First-principles data

formula	case	functional	remark	bond dissociation energy (BDE) at 0 K [eV]
CF3NO → CF3 + NO (gas phase)	parent molecule: trifluoronitrosomethane	ωB97M-V//ωB97X-D3(BJ)	not checked against measurements	1.74
the gas-phase dissociation TiF2(NMe2)2 → TiF2(NMe2) + NMe2	-	B2GP-PLYP-D3(BJ)//ωB97X-D3(BJ)	not checked against measurements	3.34
the gas-phase dissociation SiFCl2Br → SiFClBr + Cl	-	ωB97M-V//ωB97X-D3(BJ)	not checked against measurements	4.81
gas-phase dissociation SiMe3(tBu) → SiMe2(tBu) + CH3	-	PBE0-D3(BJ)//ωB97X-D3(BJ)	not checked against measurements	3.78
the gas-phase dissociation RuCpEt(CO) → RuEt(CO) + Cp	-	B2GP-PLYP-D3(BJ)//ωB97X-D3(BJ)	not checked against measurements	4.42
gas-phase dissociation WF6(NHMe2) → WF6 + HNMe2	-	PBE0-D3(BJ)//ωB97X-D3(BJ)	not checked against measurements	0.62
gas-phase dissociation Te(tBu) → Te + tBu	-	PBE0-D3(BJ)//ωB97X-D3(BJ)	not checked against measurements	1.95
the gas-phase dissociation WCl(OH) → W(OH) + Cl	-	PBE0-D3(BJ)//ωB97X-D3(BJ)	not checked against measurements; a ground state's spin is unsure	4.84